When a (001)-oriented surface of cotunnite-type barium bromide (9.9 Å thick) is calculated with PBEsol+D3(BJ), the E_vac − E_CBM is 1.54 eV.

When a (010)-oriented surface of Hg2ZnSTe2 (#44) (8.8 Å thick) is calculated with PBE+D3, the E_vac − E_CBM is 4.07 eV.

We ran DFT-PBEsol on a (11-20)-oriented surface of MgS2 (#166) (21.9 Å thick) and found that its E_vac − E_CBM is 4.12 eV.

When the (001) surface of rutile SnO2 (P42/mnm) (8.0 Å film) is calculated with WC, the E_vac − E_CBM is 5.90 eV. When SnO2 (P42/mnm) is measured, the electron affinity is 4.8 eV.

When a (10-10)-oriented surface of 2H-aluminum nitride (10.8 Å thick) is calculated with DFT (r2SCAN), the E_vac − E_CBM is 2.70 eV. Experiment gives AlN (P63mc) an electron affinity of 1.9 eV.

When a (001)-oriented surface of beta-TaNO (10.2 Å thick) is calculated with DFT-PBEsol, the E_vac − E_CBM is 5.19 eV.

When a (100)-oriented surface of lautite (CuAsS) (#62) (16.8 Å thick) is calculated with DFT (r2SCAN), the E_vac − E_CBM is 4.18 eV.

When a (100)-oriented surface of Pb5S4Se (#139) (8.3 Å thick) is calculated with vdW-DF-C09, the E_vac − E_CBM is 3.47 eV.